First-principles data

Within mBJ, Cd2ZnSSe2 (Cmc2_1, no. 36) is found to have a CBM effective mass of 0.20 m_0.
GaAl2P3 (Cc, no. 9) (uniaxial strain ε = +2% along [100]) was studied in HSE06, where its CBM effective mass equals 0.33 m_0.
Within r2SCAN, platinous sulfide (P4_2/m, no. 84) (under +1.5% shear between [100] and [001]) is found to have a CBM effective mass of 0.71 m_0.
Within HSE06, Fr4K2ICl5 (P-3m1, no. 164) (at a pressure of 6 GPa) is found to have a CBM effective mass of 0.39 m_0.